First-principles data

With SOGGA, we obtain for cubic MgPtIn (F-43m) an elastic tensor component C44 of 23.07 GPa, a directionally averaged bare plasma frequency of 7.162 eV, an orientation-averaged ρλ product of 9.636 10⁻¹⁶ Ω m², a Poisson's ratio (Hill) of 0.382, a polycrystalline longitudinal elastic wave velocity vl of 3.779 km s⁻¹ and a transverse elastic wave velocity in the polycrystal of 1.649 km s⁻¹.

With HSE06, we obtain for tetragonal MoRh (P4/mmm) (remark: doubtful: it includes the strain energy of another functional's geometry) an E_f of -0.23 eV/atom.

Calculations on monoclinic Na2Li2HfO4 (C2/m) with r²SCAN yield an E_f of -2.61 eV/atom.

With PBEsol, we obtain for V2In (I4/mmm) (+1.5% uniaxial strain along [001]) a product of resistivity and electron mean free path along the c direction of 50.13 10⁻¹⁶ Ω m², a strain energy of 1.825 meV atom⁻¹ and a uniaxial stress (tension positive) of 2.421 GPa.